Computed values

| crystal | space group | method | result |
|---|---|---|---|
| Yb2Co3O8 | C2 | r²SCAN+U shifted to the HSE06 gap | static refractive index n(0) 2.33; ε$_{inf}$ 5.43; refractive index at 589 nm 2.50; Δn (long-wavelength limit) 0.085; birefringence at 589 nm 0.127; direct absorption edge (α = 1 μm⁻¹) 2.52 eV |
| Sc$_{3}$NiC$_{4}$ | Immm, #71 | r2SCAN meta-GGA | electronic density of states at the Fermi level N(E$_{F}$) 0.21 per eV per atom |
| MnPt$_{2}$O$_{6}$ | P-31m, #162 | r2SCAN meta-GGA | max. atomic-sphere spin moment m$_{s}$ 2.48 Bohr magnetons |
| C$_{14}$H$_{10}$BrF$_{3}$O$_{4}$ | P-1, #2 | r²SCAN+rVV10 | Br 4p orbital occupancy per atom 5.1; normalized first moment of the occupied Br 4p projected density of states about the VBM -1.18 eV; F 2p orbital occupancy per atom 5.2; normalized first moment of the occupied F 2p projected density of states about the VBM -6.13 eV |
| C₉H₁₂LiNO₃ | P1̄ | r²SCAN+rVV10 shifted to the HSE06 gap | static refractive index n(0) 1.65; ε$_{inf}$ 2.72; refractive index at 589 nm 1.67; Δn (long-wavelength limit) 0.208; birefringence at 589 nm 0.230; Abbe number 37 |
| Y$_{6}$Bi$_{2}$As$_{3}$Te | C2/m, #12 | r²SCAN+rVV10 | centroid of the occupied As 4s PDOS (E$_{F}$ = 0) -11.14 eV; As 4p orbital occupancy per atom 4.0; centroid of the occupied As 4p PDOS (E$_{F}$ = 0) -3.10 eV; Te 5s orbital occupancy per atom 1.6; centroid of the occupied Te 5s PDOS (E$_{F}$ = 0) -12.38 eV; Te 5p orbital occupancy per atom 4.6 |
| GdCu$_{2}$O$_{4}$ | I4$_{1}$/a, #88 | r²SCAN shifted to the HSE06 gap | refractive index at 589 nm (E ⊥ c) 3.33; RI at 589 nm (along c) 4.10 |
| LaMg$_{3}$Cu$_{8}$ | R3m, #160 | r2SCAN meta-GGA | mean La Bader volume 21.1 Å3; mean Mg Bader volume 6.5 Å3; mean Cu Bader volume 17.8 Å3 |